Computed values

- GaGeSbO6 [P42nm]: r2SCAN+U formation energy -1.91 eV/atom
- Ca2TiSnSi2O10 [P-1]: DFT-r2SCAN magnetic moment 0.00 μB/atom
- Cr4Ga2CN [P-3m1]: DFT-r2SCAN bulk modulus 143 GPa
- BiSc3Te2 [Immm]: Eliashberg theory (on r2SCAN's linear response, with PBEsol's spin-orbit correction) product of λ and the phonons' mean square energy in r2SCAN, with any correction for spin-orbit coupling 111 meV², logarithmic mean energy of the phonons that couple in r2SCAN, with any correction for spin-orbit coupling 13.2 meV